First-principles data

Formula	Space group	System	Method	Remark	Result
tetragonal Sr2Pd4Sn3As	P-4m2	-	r²SCAN	-	unit-cell parameter a 4.634 Å; c 10.56 Å
chalcopyrite zinc tin diarsenide	I-42d	Zr_Sn, 1 in 8	MACE-MPA-0+D3(BJ) (machine-learned potential)	-	energy of substitution 0.11 eV
orthorhombic LuCoH3	Cmcm	-	HSE	doubtful: it includes the strain energy of another functional's geometry	ΔE_f -0.46 eV per atom
Ga5As3Sb2	I-4m2	(100) surface, 4.1 Å film	MS-PBEl	doubtful: it includes the strain energy of another functional's geometry	surface formation energy 0.42 J m-2
rhombohedral VMo6	R-3m	(0001) facet, 18.8 Å film	DFT-LDA	doubtful: it includes the strain energy of another functional's geometry	surface formation energy 3.54 J m-2
trigonal Pb5SnS3Se3	P3m1	As_S (site 2 of 3), 8.33% As	r²SCAN	-	unit-cell parameter a 4.274 Å; c 20.98 Å; mean distance between the dopant and its 6 nearest neighbours 2.929 Å; per-atom volume change ΔV/V_0 -0.106 %
cubic Mo3Zn2N	P4_132	(001) facet, 5.0 Å film	r²SCAN	-	surface formation energy 2.49 J m-2
trigonal Hf2TaS3Se3	P3m1	-	HISS	-	density of electronic states g(E) within roughly 0.4 eV on either side of the Fermi level 0.205 states/eV per atom
cubic Nb3CrC4	Pm-3m	-	BEEF-vdW	-	net magnetization 0.24 μ_B/atom
cubic WSTe	F-43m	(110) facet, 9.0 Å film	r2SCAN+D3(BJ)	-	workfunction 4.89 eV
RbCuMnTeS	C2221	-	DFT-LDA	not the ground state; doubtful: it includes the strain energy of another functional's geometry	mixing energy relative to RbCuMnTe2 and RbCuMnS2 in the I-4m2 structure 24.05 meV per atom
rhombohedral Cr5Al8	R3m	-	DFT-LDA	-	density of electronic states g(E) within roughly 0.4 eV on either side of the Fermi level 0.935 states/eV per atom; spin polarization ratio near the Fermi energy -4.54 %; maximum spin magnetic moment on a single atom 1.511 Bohr magnetons
hexagonal triberyllium dinitride	-	(10-10) facet, 9.8 Å film	r²SCAN	-	electron affinity (EA) 1.88 eV
W2PtPd3	-	film, in (110) orientation,, about 9 Å thick (on the ordered crystal's own axes), with Ag for the outermost Pd	r²SCAN	-	computed band-gap energy 0.00 eV
UCoGa	P-62m	Hg substituting for Ga, 16.7% Hg	GGA-PBEsol	-	density of electronic states g(E) within roughly 0.4 eV on either side of the Fermi level 1.545 states/eV per atom; spin polarization ratio near the Fermi energy 39.51 %; total spin magnetic moment of the cell 6.108 Bohr magnetons; maximum spin magnetic moment on a single atom 1.076 Bohr magnetons
RuPtNi3Al5	P4mm	Fe substituting for Al (site 2 of 5), 1 in 20	r2SCAN+rVV10	-	density of electronic states g(E) within roughly 0.4 eV on either side of the Fermi level 0.408 states/eV per atom; spin polarization ratio near the Fermi energy -14.98 %; total spin magnetic moment of the cell 5.507 Bohr magnetons; maximum spin magnetic moment on a single atom 3.154 Bohr magnetons